Ba4CdO5 (I4/mmm)
functional: DFT-PBE
calculated VBM–CBM gap: 1.65 eV

CaHfNi2C2 (P-4m2), -1% biaxial strain in the (001) plane
functional: PET-OMat-S (machine-learned potential)
strain energy: 3.199 meV per atom
avg. in-plane stress (+ = tension): -3.581 GPa

GaAlSb₂ (R3m), biaxially strained by -1% in the (0001) plane
functional: PET-MAD-S 1.6 (machine-learned potential)
softest optical mode frequency at q = 0 (negative if unstable): 45.77 cm⁻¹

PtHf₄C₄Sn (P3m1), lattice fixed to that of PtTa₄C₄Sn
functional: DFT-r2SCAN
mean distance to the closest neighbouring atom: 2.140 Å
average Hf-site bond length (first coordination sphere): 2.163 Å

Tm₃V₂Fe₂ (Pbcm)
functional: DFT-PBE
atomic volume: 19.5 Å^3/atom

MoCrAlC (P6₃mc)
functional: DFT-r2SCAN
formation energy: -0.13 eV per atom

SrCaSn₂O₆ (P4/mmm)
functional: DFT-PBE
calculated VBM–CBM gap: 1.38 eV

WTi2VO8 (Pmmm), -1.5% uniaxial strain along [100]
functional: PW91
calculated VBM–CBM gap: 0.00 eV

TiSn₂Se₆ (C2/m), under uniaxial strain of -1% in the [010] direction
functional: PBE+D3(BJ)
DOS within ~0.2 eV of EF: 0.307 states/eV per atom
strain energy: 0.685 meV per atom
σ_uniaxial (tensile > 0): -0.730 GPa

Nb₂Ru₃Ag (R3̄m)
functional: DFT-PBE
formation energy: 0.27 eV per atom

SnGe₂SiO₈ (Pmmm)
functional: SevenNet-l3i5 (machine-learned potential)
formation energy: -1.77 eV per atom

BaSc₂HfO₆ (P4/mmm)
functional: DFT-PBEsol
calculated VBM–CBM gap: 1.51 eV